compound	system	functional	remark	result
an N dangling bond (backed by two Si) near the interface of Si3N4 on the polar faces of GaN	3.3 Å into the amorphous Si3N4 from interface 1, the Ga face, (0001), of GaN against Si3N4	TASK	one site in one model; one charge is only metastable; the glass itself may hold the carrier; the defect moves or rebonds away from this site; the same calculation in HSE06 missed its lab check	thermodynamic charge transition level ε(0/-1) referenced to the GaN valence band maximum 0.07 eV
Ga dangling bond (backed by three N) with added H near the interface of SiO2 on GaN(1-100)	distance from interface 1 into the GaN: 0.6 Å	r2SCAN meta-GGA	one site in one model; a metastable level in HSE06; a lower structure may be missing; the passivant doesn't stay bonded at the defect; the defect moves or rebonds away from this site; the same calculation in HSE06 missed its lab check	thermodynamic charge transition level ε(+2/+1) referenced to the GaN valence band maximum 1.70 eV; thermodynamic charge transition level ε(+1/0) referenced to the GaN valence band maximum 0.67 eV
a Ga vacancy near the interface of Al2O3 on GaN(0001)	3.4 Å into the GaN from interface 1, the Ga face, (0001), of GaN against Al2O3, at a site bonded to 4 N	HSE06 hybrid DFT	one site in one model; a metastable level; not converged with the cell's size; this method missed its lab check	thermodynamic charge transition level ε(-2/-3) referenced to the GaN valence band maximum 1.60 eV; E$_C$ − E$_t$ (-2/-3, GaN) 1.61 eV; Fermi level above the amorphous Al$_2$O$_3$ VBM at which charge states -2 and -3 have equal formation energy 2.00 eV; separation between the amorphous Al$_2$O$_3$ conduction-band edge and the -2/-3 trap level, E$_C$ − E$_t$ 3.44 eV
H interstitial near the interface of pseudomorphic Al$_{0.25}$Ga$_{0.75}$N with GaN(0001)	2.7 Å into the GaN from interface 1, the Ga face, (0001), of GaN against Al0.25Ga0.75N, bonded to 1 Ga + 1 N at charge +1, bonded to 3 Ga at charge -1	HISS	one site in one model; one charge is only metastable; the same calculation in HSE06 missed its lab check	thermodynamic charge transition level ε(+1/0) referenced to the GaN valence band maximum 4.26 eV